DFT results

rhombohedral VTaSiN [R3m], at 1.5 GPa; SCAN; volume: 12 Å^3/atom
orthorhombic ordered Sn₀.₅Si₀.₅O₂ [C222₁], -1% biaxial strain in the (001) plane; MACE-MPA-0 (machine-learned potential); volume: 18 Å^3/atom